Simulation summary

gaseous TaCl5(OH2), name: aquapentachlorotantalum
functional: binary-encounter-Bethe (BEB) theory on Hartree-Fock orbitals with an ωB97M-V threshold
remark: not checked against measurements; Hartree-Fock's electronic state may differ from DFT's
total electron-impact ionization cross section Q_ion(100 eV): 20.0 Å²
total electron-impact ionization cross section Q_ion(200 eV): 15.8 Å²
total electron-impact ionization cross section Q_ion(500 eV): 9.25 Å²
total electron-impact ionization cross section Q_ion(1000 eV): 5.59 Å²

2H-S₂W (P6₃/mmc), magnesium incorporated on the tungsten sublattice
functional: r2SCAN+rVV10
remark: this charge state isn't settled
QTAIM charge of the Mg atom with the defect in the -1 charge state: 1.69 e
QTAIM charge of the Mg atom with the defect in the -2 charge state: 1.69 e

the aqueous equilibrium [Pt(H2O)4]²⁺ + C6H4N3⁻ ⇌ [Pt(C6H5N3)(OH)(H2O)2]⁺ + H2O, ligand, in any protonation state: benzotriazole
functional: ωB97M-V/SMD//B3LYP-D4 with 12 explicit outer waters
remark: this method missed its lab check; the method's mean absolute error on like measurements is 1.8 log units
log10 K_assoc at T = 25 °C: 14.1
standard reaction Gibbs energy at 25 °C: -80.6 kJ/mol

gaseous Fe(CO)4(PH3), name: tetracarbonyl(phosphine)iron
functional: ωB97M-V//ωB97X-D3(BJ)
energy change of the cation on relaxation from the neutral geometry: -0.93 eV

rutile O₂Ti, copper incorporated on the titanium sublattice
functional: DD-RSH-CAM
remark: this method missed its lab check on levels
spectral width of the emission at T = 300 K (e⁻ capture, initial q = -1): 0.71 eV

beta-N₄Si₃, platinum incorporated on the silicon sublattice, charge +1, spin 1/2, about Cs symmetry, nucleus: Si with 4 N at 1.72 to 1.73 Å, 3.15 Å from the atom with the most spin, mean of 2 alike
functional: r2SCAN on HSE06 geometries
remark: the isotropic part lacks core polarization
²⁹Si isotropic hyperfine coupling constant: -13.6 MHz
axial component b of the ²⁹Si hyperfine tensor (A∥ = a + 2b): -1.49 MHz

M-phase (P21/c) Hf₀.₅Zr₀.₅O₂ (-111) film with 3 layers of metal ions and vacuum on both sides, Hf and Zr alternating from plane to plane, clean and uncapped
functional: HSE06 on r2SCAN+rVV10 geometries
remark: this method missed its lab check; the k-mesh can miss a band edge
ionization energy from the bulk VBM averaged over both surfaces: 7.89 eV

adlayer of tmm on Ru(0001), 1.02 nm² cell, tmm: trimethylenemethane
functional: r2SCAN+rVV10//rev-vdW-DF2
average formation energy per adsorbate at a coverage of 1.0 nm⁻², relative to gas-phase CH₄ and H₂: 2.30 eV
average formation energy per adsorbate at a coverage of 2.0 nm⁻², relative to gas-phase CH₄ and H₂: 2.47 eV
average formation energy per adsorbate at a coverage of 2.9 nm⁻², relative to gas-phase CH₄ and H₂: 2.56 eV
average formation energy per adsorbate at a coverage of 3.9 nm⁻², relative to gas-phase CH₄ and H₂: 2.75 eV

gaseous TaF
functional: ωB97M(2)//PBE0-D3(BJ)
remark: spin-orbit coupling is treated only roughly
energy of the quintet relative to the triplet: 51.9 kJ/mol
E(BS singlet) − E(triplet): 36.9 kJ/mol

low-density a-InGaZnO₄ (ρ = 5.53 g/cm³), Ga atom (bonded to 4 O; 3.57 Å from the defect) at an O vacancy holding two H (charge +2; as one H on metal and a hydroxyl; the missing O was bonded to 2 In and 2 Zn; nearest metals In at 1.9 Å, In at 2.1 Å, Zn at 2.4 Å, Zn at 3.1 Å and Ga at 3.6 Å)
functional: HSE06 on r2SCAN geometries
remark: such values missed their lab check; a learned potential made the glass
⁷¹Ga quadrupolar coupling constant C_Q: 14.2 MHz

gas-phase dissociative electron attachment e⁻ + WCp(CO) → WCp⁻ + CO
functional: r2SCAN-D4//ωB97X-D3(BJ)
remark: not checked against measurements; a ground state's spin is unsure
thermochemical threshold at 0 K: 1.91 eV

gas-phase conversion of WCl₆ to W(NH₂NH)Cl₅ via protonolysis by N₂H₄ with release of HCl
functional: ωB97X-D3(BJ)
distance between the W and Cl atoms of the reacting bond in the first reactant: 2.27 Å
Mayer bond index for the W-Cl bond that reacts in the first reactant: 1.17
Hirshfeld charge q_W in reactant 1: 0.57 e
reacting H-N bond distance in reactant 2: 1.02 Å
Mayer bond index for the H-N bond that reacts in the second reactant: 0.99

bare RuAl(110) surface, C atom (in CH3; bonded to 3 H, and to 2 Ru of the surface) of reacted SiHMe3 (split into C2H6Si (on Ru), H (on Ru) and CH3 (on Ru)), areal coverage of 1.00 per square nanometer
functional: r2SCAN ΔSCF on r2SCAN+rVV10 geometries
remark: not checked against measurements; other products may be lower
core-level C 1s binding-energy shift (relative to C bonded to 3 H and Si in gaseous SiHMe3, after adding the adsorbate-free surface's work function): -1.43 eV
initial-state part of the C 1s shift (relative to C bonded to 3 H and Si in gaseous SiHMe3, after adding the adsorbate-free surface's work function): 1.85 eV
final-state (screening) part of the C 1s shift (relative to C bonded to 3 H and Si in gaseous SiHMe3, after adding the adsorbate-free surface's work function): -3.28 eV

reaction CFBrI(g) → CBrI(g) + F(g)
functional: ωB97M-V//ωB97X-D3(BJ)
remark: not checked against measurements
D_0: 4.33 eV

gas-phase reaction B(OEt)3 → BH(OEt)2 + MeCHO
functional: ωB97M(2)//PBE0-D3(BJ)
remark: not checked against measurements
H_TS − H_reactants at 298 K, single step: 288.5 kJ/mol

Si(110), with one H on each top Si atom, surface Si atom (bonded to 3 Si, and to C of the adsorbate; level with the adsorbate-free surface's top heavy atom) beside reacted CF2 (turned into CHF2 (with H from the slab, on Si)), coverage 0.80 per nm²
functional: r2SCAN+rVV10
remark: other products may be lower
shortest Si-Si bond distance: 2.34 Å
maximum Si–Si bond length: 2.35 Å
r(Si_surf–C_ads): 1.96 Å

a-SiO₂ (4.1 Si-CH₃/nm²), etch step (*O)2Si(CH3)2 + HF(g) + H2O(g) → (*O)2SiF(CH3) + CH4(g) + H2O(g) (HF replacing CH3, with H2O as the proton's relay), cleavage of the 1.85 Å bond of the Si initially coordinated by O at 1.64 and 1.65 Å and C at 1.84 and 1.85 Å, cell area 1.45 nm²
functional: r2SCAN+rVV10
remark: may include the release of crowding strain; one patch of a glass that a learned potential made; one site of one small amorphous model
length of the new silicon–fluorine bond in the reaction product: 1.59 Å

amorphous In-Zn oxide (In:Zn = 2:1), O atom (bonded to 1 In and 2 Zn at 1.94 to 2.05 Å), defect-free, quenched sample 2
functional: r2SCAN with semicore states
remark: such values missed their lab check; a learned potential made the glass
electric quadrupole coupling constant C_Q of the O-17 nucleus: -4.95 MHz

Ta (Im-3m), vacancy-mediated migration of aluminum, on the Ta sublattice, in a pair with one Ta vacancy
functional: r2SCAN
remark: not checked against measurements
migration energy for three-dimensional diffusion: 0.95 eV
energy of the highest solute–vacancy exchange transition state above the lowest-energy solute–vacancy pair: 0.95 eV
E_b(solute–vacancy), with E_b > 0 for attraction: 0.40 eV

amorphous HfO₂ film surface with an areal OH density of 6.7/nm², reaction O-H* + Ru(tmm)(CO)3 → O-Ru(CO)3(tmm·H)* (Ru(tmm)(CO)3 = tricarbonyl(trimethylenemethane)ruthenium) at a full inhibitor layer of ethanol (bound by EtOH + OH* → C2H5O* + H2O; 5.9 per nm²), less one molecule per cell,, A = 1.19 nm² per cell
functional: optB88-vdW//r2SCAN+rVV10
remark: not checked against measurements; from a constrained structure, not a true saddle; one patch of a glass that a learned potential made
apparent activation energy relative to the separated reactants: 1.54 eV
E_a from the adsorbed state: 2.35 eV
increase in TS energy caused by the inhibitor, relative to the uninhibited surface, each at its best site: 1.28 eV

monoclinic ZrO2 (P21/c), Re on Zr's site, net spin 3 μB at charge 0 and 2 μB at charge -1
functional: DD-r2SCAN
remark: the host also self-traps holes; such values missed their lab check
E_em for hole capture at q = -1 (vertical, if radiative): 4.23 eV
E_abs for hole photoemission to the valence band from q = 0 (vertical): 5.85 eV

reaction Al(C₂H₅)₃* → Al(C₂H₅)₂* + C₂H₅* on Al-terminated γ-TiAl(110)
functional: harmonic transition-state theory on RPBE//rev-vdW-DF2
remark: it probably has a faster way to split; a reactant or product has no intact minimum; the reactant is unbound in this method, so this means little
log10 k_fwd (s⁻¹) at 200 °C: 12.7
log10 k_fwd (s⁻¹) at 300 °C: 12.7
log10 k_fwd (s⁻¹) at 400 °C: 12.7

gas-phase reaction Hf(vinyl)(NMe2)3 → Hf(NMe2)3 + vinyl
functional: ωB97M(2)//PBE0-D3(BJ)
remark: not checked against measurements
bond dissociation enthalpy at 298 K: 379.0 kJ/mol

uncharged 180° domain wall in an NbOI2-type monolayer of NbOI2, at +2% strain along the metal-oxygen chain axis with the other axis held, started between two pairs of chains, two walls per 2 cells
functional: r2SCAN+rVV10
remark: not checked against measurements; the wall may be at a saddle, and functionals differ widely
σ_DW (negative if stripe domains are more stable): 0.37 meV/Å
polar displacement ratio u_max/u_0 (peak between walls over uniform layer): 0.99

the aqueous equilibrium [Co(C3H2O4)(H2O)4] ⇌ [Co(C3H2O4)(OH)(H2O)3]⁻ + H⁺, ligand, in any protonation state: malonate
functional: ωB97M-V/SMD//B3LYP-D4 with no outer waters and a literature proton hydration energy
remark: this method missed its lab check; the method's mean absolute error on like measurements is 4.1 log units
pK_a at 25 °C: 11.7
standard reaction Gibbs energy at 25 °C: 66.5 kJ/mol

near-interface V_Si in a SiO₂/Si₀.₇₅Ge₀.₂₅(001) stack (Si₀.₇₅Ge₀.₂₅ strained to Si), interface 2, 2.0 Å into Si₀.₇₅Ge₀.₂₅, 4×Si coordination
functional: TASK
remark: one site in one model; one charge is only metastable; a nearby site is lower; a lower state of another sort isn't counted; the defect moves or rebonds away from this site; includes a wider rearrangement of the stack; the carrier is trapped on other atoms nearby; not converged with the cell's size; the same calculation in HSE06 missed its lab check
thermodynamic charge-state transition energy (+1/0) from the valence band top of Si₀.₇₅Ge₀.₂₅: -1.63 eV

monolayer NbOBr₂ in the NbOI₂ structure, at +4% strain along the metal-oxygen chain axis with the other axis held, in a form with the cell's two metals shifted opposite ways, on the polar form's lattice
functional: LDA
remark: not checked against measurements
energy referenced to the polar configuration: 17.37 meV per 8-atom cell

SiH₃⁻ formation by electron attachment to gas-phase SiH₃Br with loss of a neutral bromine atom
functional: r2SCAN-D4//ωB97X-D3(BJ)
remark: not checked against measurements
thermochemical threshold at 0 K: 2.56 eV

monoclinic (P21/c) Hf0.5Zr0.5O2 with Ba on 3.12% of the cation sites and compensating vacancies on 1.56% of the O sites, clamped to the polar phase's (001) plane at -1% biaxial strain, in its own lowest orientation, one quasi-random Zr16Hf15BaO63 cell
functional: r2SCAN+rVV10
remark: not checked against measurements
shortest lattice parameter of the pseudocubic cell: 4.992 Å
intermediate pseudocubic lattice parameter: 5.219 Å
max(a_pc, b_pc, c_pc): 5.311 Å

gas-phase dissociation Ga(EtCp)Me2 → Ga(EtCp)Me + CH3
functional: PBE0-D3(BJ)//ωB97X-D3(BJ)
remark: not checked against measurements
D_0: 3.06 eV

bare (111) face of platinum, reaction [C2H3O2]* + MoCl5 → Cl* + [C2H3O2]MoCl4* at a full inhibitor layer of acetic acid (bound by AcOH → C2H3O2* + ½ H2; 7.2 per nm²), surface cell area 1.67 nm², p = 10 Pa
functional: transition-state theory on r2SCAN+rVV10
remark: not checked against measurements; a product has no bond to the surface, and might desorb; an unconfirmed saddle; each molecule is taken to wait as the bound ion; with estimated vibrations
log10 of the reverse rate constant in s⁻¹ at 400 °C: -6.7

bare InP(110) surface, C atom (bonded to 3 H and O) of intact adsorbed MeOH, areal coverage of 0.68 per square nanometer
functional: HSE06 ΔSCF on r2SCAN+rVV10 geometries
remark: its lab check passed, but had no case like this
C 1s core-level binding energy (CLBE, from the surface's pre-adsorption vacuum level, aligned to one measured peak): 291.70 eV